## C20H15NO (space group P-1)
r²SCAN with spin–orbit coupling results
spin-orbit-induced spin splitting in the valence band: 0.00 meV
k-linear spin-splitting coefficient of the valence band: 0.00 eV Å
spin-splitting energy ΔE (CB): 0.00 meV
conduction-band spin-splitting constant α: 0.00 eV Å

## CeOF2 (space group P4/mmm)
r²SCAN with spin–orbit coupling results
spin-orbit-induced spin splitting in the valence band: 0.00 meV
k-linear spin-splitting coefficient of the valence band: 0.00 eV Å
spin-splitting energy ΔE (CB): 0.00 meV
conduction-band spin-splitting constant α: 0.00 eV Å

## Cs3Rb3Zn2O5 (space group Cm)
r²SCAN with spin–orbit coupling results
spin-orbit-induced spin splitting in the valence band: 0.00 meV
spin-splitting energy ΔE (CB): 0.00 meV

## C6H15N3OP2 (space group P-3)
r²SCAN with spin–orbit coupling results
spin-orbit-induced spin splitting in the valence band: 0.00 meV
k-linear spin-splitting coefficient of the valence band: 0.00 eV Å
spin-splitting energy ΔE (CB): 0.00 meV
conduction-band spin-splitting constant α: 0.00 eV Å